## Ni at the [0001]-tilt Σ7 (21-30) symmetric grain boundary in hcp Ru, 1.64 solute atoms per nm²
RPBE results
remark: the same calculation in r2SCAN missed its lab check
minimum segregation energy over all sites, relative to the most stable bulk Ru site (negative if bound): -0.49 eV